Formula  Symmetry  Method  Remark  Result  experiment
CaF2  Fm-3m  DFT-r2SCAN  -  gap slope with pressure 67.0 meV/GPa; calculated gap slope with log volume -6.01 eV; calculated least direct gap slope with log volume -6.18 eV; hydrostatic bulk modulus 89.6 GPa  bulk modulus = 86 GPa (from single-crystal elastic constants)
C10H12MnN2O8S2  P21/c, no. 14  r²SCAN+rVV10  -  gap slope with pressure -72.3 meV/GPa; calculated gap slope with log volume 1.46 eV; calculated least direct gap slope with log volume 2.28 eV; log moment slope with log volume -0.01; hydrostatic bulk modulus 20.1 GPa  -
AgSe2Tm  P212121, no. 19  DFT-r2SCAN  4f levels left out  gap slope with pressure -47.5 meV/GPa; calculated gap slope with log volume 2.83 eV; calculated least direct gap slope with log volume 2.83 eV; hydrostatic bulk modulus 59.5 GPa  -
Cr3InMn2Se8  R-3m, no. 166  DFT-r2SCAN  -  gap slope with pressure -31.1 meV/GPa; calculated gap slope with log volume 2.19 eV; calculated least direct gap slope with log volume -1.19 eV; log moment slope with log volume 0.28; hydrostatic bulk modulus 70.2 GPa  -